Simulation summary

W2SSe2Te [P3m1, trigonal] by HSEsol → calculated smallest direct gap 1.294 eV
CoCdMgAs2O8 [P1, triclinic], (001) in-plane biaxial strain of +1.6%, no out-of-plane cell relaxation by r2SCANh → magnetic moment 0.23 μB/atom